First-principles data

## O_i near the interfaces of HfO₂ with a SiO₂ interlayer on Si(110), 4.0 Å into the amorphous HfO2 from interface 3, the second interface of SiO2 with HfO2, bonded to 2 Hf + 1 O at charge 0, bonded to 3 Hf at charge -2
HSE06 results
remark: one site in one model; one charge is only metastable; the defect moves or rebonds away from this site; its depth differs with its charge; this method missed its lab check
(0/-2) charge transition level above the Si VBM: -1.42 eV
CTL (0/-2) depth below the Si CBM: 2.54 eV
thermodynamic transition level ε(0/-2) relative to the valence band maximum of amorphous HfO₂: 1.29 eV
EC − Et (0/-2, a-HfO₂): 4.27 eV
thermodynamic transition level ε(0/-2) relative to the valence band maximum of amorphous SiO₂: 1.83 eV
EC − Et (0/-2, a-SiO₂): 5.65 eV

## P on Si's site with added H near the interface of SiO2 on Si(001) (model 3), 0.3 Å into the Si from interface 1
r2SCAN results
remark: one site in one model; one charge is only metastable; the passivant doesn't stay bonded at the defect; the same calculation in HSE06 missed its lab check
(+2/+1) charge transition level above the Si VBM: -0.42 eV
(+2/0) charge transition level above the Si VBM: -0.66 eV
(+1/0) charge transition level above the Si VBM: -0.90 eV

## substitutional W_Si near the interface of Si₄O₅N₂ with an Si(001) substrate, 1.4 Å from interface 2 in a-Si₄O₅N₂, coordinated by 1 N and 3 O
TASK results
remark: one site in one model; includes a wider rearrangement of the stack; its rebonding leaves an atom further out short of a bond; the same calculation in HSE06 missed its lab check
(0/-1) charge transition level above the Si VBM: 0.55 eV

## N on Si's site with added H near the interface of HfO2 on Si(001), 2.1 Å into the Si from interface 1, the upper (001) face of Si against HfO2
r2SCAN results
remark: one site in one model; a metastable level in HSE06; its depth differs with its charge; the same calculation in HSE06 missed its lab check
(+2/+1) charge transition level above the Si VBM: 0.37 eV

## interstitial H near the interface of Al2O3 on Si(001), 7.9 Å into the Si from interface 2, the lower (001) face of Si against Al2O3, bonded to 2 Si at charge +1, bonded to 1 Si at charge -1
r2SCAN results
remark: one site in one model; a metastable level in HSE06; its depth differs with its charge; the same calculation in HSE06 missed its lab check
(+1/0) charge transition level above the Si VBM: 0.57 eV

## an N vacancy near the interface of Si3N4 on Si(111), 0.8 Å into the amorphous Si3N4 from interface 1, at a site bonded to 3 Si
TASK results
remark: one site in one model; a metastable level in HSE06; the same calculation in HSE06 missed its lab check
(0/-1) charge transition level above the Si VBM: 0.81 eV

## O vacancy near the interface of Hf₀.₅Zr₀.₅O₂/SiO₂ on Si(001), 0.9 Å into amorphous Hf₀.₅Zr₀.₅O₂ from interface 3 (the second SiO₂/Hf₀.₅Zr₀.₅O₂ interface), site bonded to 1 Si + 2 Zr
TASK results
remark: one site in one model; one charge is only metastable; the same calculation in HSE06 missed its lab check
(+1/0) charge transition level above the Si VBM: -0.51 eV